When Au diffusing by the vacancy mechanism in nickel monoaluminide (#221) (on Ni's site, paired with a vacancy of Ni) is calculated with optB86b-vdW on r2SCAN geometries (remark: the same calculation in r2SCAN missed its lab check; an upper bound), the Q at fixed vacancy concentration is 2.39 eV.
We ran RPBE on r2SCAN geometries on Pt diffusing by the vacancy mechanism in ruthenium monoaluminide (#221) (on Ru's site, paired with a vacancy of Ru) (remark: the same calculation in r2SCAN missed its lab check) and found that its Q at fixed vacancy concentration is 2.09 eV.